Simulation summary

| Formula | Space group | Case | Functional | Remark | Result |
|---|---|---|---|---|---|
| zinc-blende gallium monoarsenide | F-43m, no. 216 | Ti at an interstitial site, total magnetic moment 2 μB for q = +2 and 3 μB for q = +1 | DD-r²SCAN | such values missed their lab check | relaxation energy (charge +2, from the geometry of charge +1) 0.11 eV; Huang Rhys factor (charge +2, from the geometry of charge +1) 6.2; effective phonon energy (charge +2, along the +2/+1 configuration coordinate) 17 meV; relaxation energy (charge +1, from the geometry of charge +2) 0.12 eV; Huang Rhys factor (charge +1, from the geometry of charge +2) 6.1; effective phonon energy (charge +1, along the +2/+1 configuration coordinate) 18 meV |
| Q³ α-cristobalite SiO2(101) surface (4.9 SiOH nm⁻²) | - | band of the umbrella of CH3 bonded to N (one mode per cell) at the reacting site before the step O-Hf(NEtMe)(OH)2* + H2O → O-Hf(OH)3* + HNEtMe (earlier: Hf(NEtMe)4 binds at O-H and loses NEtMe as HNEtMe, then H2O replaces the grafted group's NEtMe with OH, releasing HNEtMe (twice)), simulation cell of 1.6 nm² | rev-vdW-DF2 | such values missed their lab check in r2SCAN+rVV10 | harmonic wavenumber 1405 cm-1 |